Compound, Symmetry, System, Theory, Result
Ir₂CoPt intermetallic, P4mm, "(110) slab, 7.6 Å thin film", LDA, average DOS within approximately ±0.2 eV of the Fermi level 1.566 states/eV per atom; spin polarization ratio near the Fermi energy -13.03 %; highest spin moment of any atom 1.451 μB
Ta₂NiGe (tantalum nickel germanide), P2₁/m, "(010) slab, 7.2 Å thin film", r²SCAN, average DOS within approximately ±0.2 eV of the Fermi level 0.810 states/eV per atom
Ba2CuZn, Amm2, "(110) surface, 9.8 Å film", v2-sregTM, average DOS within approximately ±0.2 eV of the Fermi level 0.986 states/eV per atom
Sc₄Ir₂Rh intermetallic, R3̄m, "(0001) slab, 7.3 Å thin film", optB88-vdW, average DOS within approximately ±0.2 eV of the Fermi level 0.577 states/eV per atom
WRu2Ga, P4/mmm, "(110) surface, 8.4 Å film", r²SCAN, average DOS within approximately ±0.2 eV of the Fermi level 0.689 states/eV per atom
BaScP, P4/nmm, "(100) surface, 10.5 Å film", HSE, average DOS within approximately ±0.2 eV of the Fermi level 0.753 states/eV per atom
Y₃Al intermetallic, Pm3̄m, "(111) slab, 10.9 Å thin film", r2SCAN+rVV10, average DOS within approximately ±0.2 eV of the Fermi level 1.283 states/eV per atom
La₃IrNi₂Sn₃ intermetallic, P6̄2m, "(101̄0) slab, 19.2 Å thin film", BEEF-vdW, average DOS within approximately ±0.2 eV of the Fermi level 0.516 states/eV per atom